DFT results

Ti₂MnFeRu₄ (space group No. 139) by PBEsol+DMFT → largest screened d-shell local moment in the paramagnetic phase 3.268 Bohr magnetons, largest unscreened (instantaneous) d-shell local moment 3.510 Bohr magnetons
Pd2AgZn6 (space group P-62m) by MACE-MPA-0 (machine-learned potential) (remark: without LO-TO splitting) → top zone-centre optical mode 184 1/cm
Cs₂SrZn₂S₄ (space group No. 12) by SevenNet-l3i5 (machine-learned potential) → softest optical mode frequency at q = 0 (negative if unstable) 40.47 1/cm
SnZr₃S₈ (space group No. 12) by HSE06+D3(BJ) → calculated min. direct gap 1.406 eV
Sc₂YAlN₄ (space group No. 156) by LDA+SOC → m_h* (harmonic average over directions) 0.537 m0, modulus of rigidity (Hill average) 55.27 GPa, isotropic Young's modulus in the Voigt–Reuss–Hill (VRH) scheme 148.0 GPa, C11 225.7 GPa, C12 159.3 GPa
Y₃MoRu₄ (space group No. 123) by LDA → ΔE_f -0.14 eV per atom
MgMoRuIr (space group F-43m), on the lattice of MgTaRuIr by PBEsol (remark: without LO-TO splitting) → top zone-centre optical mode 327 1/cm
orthorhombic cadmium stannate by HSE06 → maximum first-shell Cd–neighbour separation r_max 2.463 Å
CoNiHg₂ (space group No. 123) by PBEsol → total magnetic moment per atom 0.20 μ_B/atom
ordered MgSe₀.₇₅Te₀.₂₅ (space group No. 8) by PBEsol → modulus of rigidity (Hill average) 13.35 GPa, isotropic Young's modulus in the Voigt–Reuss–Hill (VRH) scheme 36.36 GPa, ν (Hill average) 0.361, polycrystalline longitudinal sound velocity 4.227 km/s, aggregate shear-wave velocity V_S 1.969 km/s
PtNiGe2Si2 (space group R-3m) by PBEsol (remark: without LO-TO splitting) → top zone-centre optical mode 301 1/cm
SrCo₃AlGa (space group No. 194) by PBEsol → ΔE_f -0.13 eV per atom
Ag3Pd (space group I4/mmm) by r2SCAN+rVV10 → V/N 16.3 A^3/atom
PtPd₂Tl (space group No. 12) by SOGGA → density of electronic states g(E) within roughly 0.4 eV on either side of the Fermi level 0.828 states/eV per atom
Ti₂PtRhCu₂Al₂ (space group No. 115) by SevenNet-0 (machine-learned potential) (remark: doubtful: it relaxed to a cell whose proportions differ from the given one's by over 8%) → V/N 14.2 A^3/atom
MgGeP₂O₈ (space group No. 12), -1% uniaxial strain along [001] by LDA → V/N 10.1 A^3/atom